First-principles data

crystal, symmetry, case, theory, low-frequency dielectric constant
Mo2AgLaO8, I-4, P = 10 GPa, DFT (r2SCAN), 13.3